## amorphous SiO2 surface bearing 4.1 OH groups per nm², reaction O-H* + Ru(PhEt)(Et-chd) → O-Ru(PhEt)(Et-chd·H)* (Ru(PhEt)(Et-chd) = (1-ethyl-1,4-cyclohexadiene)(ethylbenzene)ruthenium) at a full inhibitor layer of acetic acid (bound by AcOH + OH* → C2H3O2* + H2O; 3.4 per nm²), less one molecule per cell,, 1.45 nm² surface unit cell
optB88-vdW//r2SCAN+rVV10 results
remark: not checked against measurements; a spectator ligand has slipped on or left its metal; an unconfirmed saddle; crowded by its periodic images; one patch of a glass that a learned potential made; the slab has a lower form
reaction barrier from the adsorbed state: 1.56 eV

## amorphous Al2O3 surface bearing 7.2 OH groups per nm², reaction O-H* + GaMe3 → O-GaMe2* + CH4 (GaMe3 = trimethylgallium), 1.11 nm² surface unit cell
HSE06-D3(BJ)//r2SCAN+rVV10 results
remark: r2SCAN+rVV10 missed its lab check on barriers; includes a surface proton's move; one patch of a glass that a learned potential made; the slab has a lower form
reaction barrier from the adsorbed state: 0.59 eV

## GaN(0001) with H background coverage around the reaction site, reaction OH* + H* → H2O(g) (recombinative desorption) at two neighbouring top atoms (Ga-OH and Ga-H), H-covered to 0.75 monolayer, 1.05 nm² periodic surface cell
rev-vdW-DF2//r2SCAN+rVV10 results
remark: r2SCAN+rVV10 missed its lab check on barriers
Ea: 1.44 eV
reverse barrier from the adsorbed products: 0.06 eV
max(Ej − Ei) over all states i and later states j of the reaction path, including the desorbed state: 2.59 eV

## Si(100)-(2×1) with two H per dimer, one on each dimer atom, reaction Ru(C6H6)(chd) → RuC12H14(H)* (in which its Ru-C bond parts, with what it took from the surface in brackets; Ru(C6H6)(chd) = (benzene)(1,3-cyclohexadiene)ruthenium), 1.18 nm² surface unit cell
rev-vdW-DF2//r2SCAN+rVV10 results
remark: r2SCAN+rVV10 missed its lab check on barriers; a lower path may exist
reaction barrier from the adsorbed state: 1.31 eV
transition-state energy referenced to the reactants at infinite separation: 0.76 eV

## NH2/NH-terminated a-Si3N4 (4.3 NH2 nm⁻², 4.3 NH nm⁻²), etch step (*N)3Si(NH2) + HF(g) + H2O(g) → (*N)2SiF(NH2) + *NH + H2O(g) (HF breaking the Si-N back bond, with H2O as the proton's relay), Si site, reactant r(Si-N) = 1.72, 1.75, 1.77, 1.77 Å, rupture of the 1.77 Å bond, A_cell = 1.16 nm²
HSE06-D3(BJ)//r2SCAN+rVV10 results
remark: r2SCAN+rVV10 missed its lab check on barriers; a lower path may exist; its edge-sharing tetrahedra may be unusually reactive; one patch of a glass that a learned potential made; one site of one small amorphous model; the surface is metastable, as it has a lower form
activation energy Ea with respect to the adsorbed reactant state: 1.81 eV
ΔE‡ measured from the separated reactants: 0.49 eV
reverse barrier from the adsorbed products: 1.97 eV

## clean Ir(111) surface, reaction Ru(tmm)(CO)3 → C7H5O3Ru* + H* (by C-H scission; Ru(tmm)(CO)3 = tricarbonyl(trimethylenemethane)ruthenium), 1.02 nm² surface unit cell
rev-vdW-DF2//r2SCAN+rVV10 results
remark: r2SCAN+rVV10 missed its lab check on barriers; the adsorbed molecule has a nearly broken bond
reaction barrier from the adsorbed state: 0.70 eV

## otherwise H-terminated 4H-SiC(000-1), reaction SiH3CH3(g) → SiH2CH3* + H* (dissociative adsorption) at two neighbouring top atoms (bare C and bare C), surface cell area 0.98 nm²
RPBE//r2SCAN+rVV10 results
remark: r2SCAN+rVV10 missed its lab check on barriers; a spin crossing wasn't calculated; its electronic state is in doubt
energy barrier measured from the adsorbed state: 0.33 eV
apparent barrier referenced to separated reactants: 0.48 eV
backward reaction barrier: 3.94 eV
energetic span of the reaction path (largest rise from any state to a later one): 0.48 eV

## clean W(110) surface, reaction SiH3(NiPr2) → SiH3* + NiPr2* (SiH3(NiPr2) = (diisopropylamino)silane), 1.13 nm² surface unit cell
rev-vdW-DF2//r2SCAN+rVV10 results
remark: r2SCAN+rVV10 missed its lab check on barriers
reaction barrier from the adsorbed state: 0.55 eV
transition-state energy referenced to the reactants at infinite separation: -2.61 eV

## amorphous TiO2 with 4.1 OH per nm², reaction Hf(OtBu)4 → Hf(OtBu)3* + OtBu* (Hf(OtBu)4 = tetrakis(tert-butoxo)hafnium), 1.46 nm² cell
r2SCAN+rVV10 results
remark: this method missed its lab check on barriers; crowded by its periodic images; one patch of a glass that a learned potential made
reaction barrier from the adsorbed state: 0.46 eV
transition-state energy referenced to the reactants at infinite separation: -2.01 eV

## Si0.5Ge0.5(100)-(2×1) surface, each dimer atom capped by one Cl, etch step (*Si)GeCl3 + HCl(g) → *SiH + GeCl4(g) (HCl breaking the last Ge-Si back bond; once the site has reacted with 2 Cl2), site with one Ge atom initially bonded to three Cl (2.17, 2.17, 2.17 Å) and one Si (2.52 Å), 1.22 nm² surface cell
r2SCAN+rVV10 results
remark: this method missed its lab check on barriers; a barrierless path may exist; a higher saddle may lie on the way; includes the strain of a crowded layer; one random arrangement of the alloy; the saddle covers only a later part of the step
energy barrier from the adsorbed state: 0.60 eV
energy of the TS referenced to the separated reactants: 0.40 eV
largest cumulative energy rise from any state to a later one on the reaction and desorption pathway: 0.60 eV

## Ge(111), with one H on each top Ge atom, reaction Ge-H* + HfCl4 → Ge-HfCl3* + HCl (ligand exchange on a hydrogen-ended surface), surface cell area 1.25 nm²
r2SCAN+rVV10 results
remark: not checked against measurements
energy barrier measured from the adsorbed state: 1.76 eV
apparent barrier referenced to separated reactants: 1.34 eV
reverse barrier from the adsorbed products: 0.36 eV
max(Ej − Ei) over all states i and later states j of the reaction path, including the desorbed state: 1.76 eV

## TiN (100), bare, reaction pyridine → C5H4N* + H* (by C-H scission, on the surface's metal atoms), 1.16 nm² surface unit cell
r2SCAN+rVV10 results
remark: this method missed its lab check on barriers; its electronic state is in doubt
reaction barrier from the adsorbed state: 1.31 eV
transition-state energy referenced to the reactants at infinite separation: -0.03 eV

## aminated monoclinic HfO2(001), with 3.8 bridging NH2 and 3.8 bridging OH per nm², etch step *Hf + *OH + HBr(g) → *Hf-Br + H2O(g) (HBr turning OH into H2O), 1.06 nm² cell
HSE06-D3(BJ)//r2SCAN+rVV10 results
remark: not checked against measurements; a lower path may exist; the surface is metastable, as it has a lower form
energy barrier from the adsorbed state: 0.10 eV
energy of the TS referenced to the separated reactants: -0.28 eV

## hydroxylated m-ZrO2(-111) (4.5 bridging OH nm⁻²), reaction O-Zr(NMe2)3* → O-Zr(NMe2)(NMeCH2)* + HNMe2 (hydrogen transfer between ligands; following O-H* + Zr(NMe2)4 → O-Zr(NMe2)3* + HNMe2; the grafted Zr is bonded to two O of the surface), surface cell area 1.33 nm²
HSE06-D3(BJ)//r2SCAN+rVV10 results
remark: not checked against measurements
Ea: 1.59 eV
reverse barrier from the adsorbed products: 0.65 eV
max(Ej − Ei) over all states i and later states j of the reaction path, including the desorbed state: 2.15 eV

## Si0.75Ge0.25(001) 2×1 surface with spectator H adatoms away from the reaction site, reaction Si2H6(g) → SiH3* + SiH3* (dissociative adsorption) at the two atoms of one dimer (bare Si and bare Si), surface cell area 2.41 nm²
rev-vdW-DF2//r2SCAN+rVV10 results
remark: r2SCAN+rVV10 missed its lab check on barriers; one random arrangement of the alloy
energy barrier measured from the adsorbed state: 0.39 eV
apparent barrier referenced to separated reactants: -0.02 eV
backward reaction barrier: 2.46 eV
energetic span of the reaction path (largest rise from any state to a later one): 0.39 eV

## Mo(110), with half a layer of O in threefold hollows (2×1), etch step HF(g) → F (on 2 Mo) + H (on 1 O) (HF splitting its H-F bond, starting over Mo and O), 1.12 nm² cell
rev-vdW-DF2//r2SCAN+rVV10 results
remark: not checked against measurements
energy barrier from the adsorbed state: 0.03 eV
energy of the TS referenced to the separated reactants: -0.36 eV
backward reaction barrier: 0.47 eV

## clean Si(001)-2×1 with one Sn atom just underneath the site, reaction BH3(g) → BH2* + H* (dissociative adsorption) at the two atoms of one dimer (bare Si and bare Si), surface cell area 2.36 nm²
HSE06-D3(BJ)//r2SCAN+rVV10 results
remark: r2SCAN+rVV10 missed its lab check on barriers
energy barrier measured from the adsorbed state: 0.08 eV
apparent barrier referenced to separated reactants: -2.03 eV
backward reaction barrier: 0.02 eV

## Ru(0001) clean surface, reaction C5H5* → C5H4* + H* (ligand's decomposition on a metal; following CpH → C5H5* + H), surface cell area 1.01 nm²
rev-vdW-DF2//r2SCAN+rVV10 results
Ea: 0.89 eV
backward reaction barrier: 0.55 eV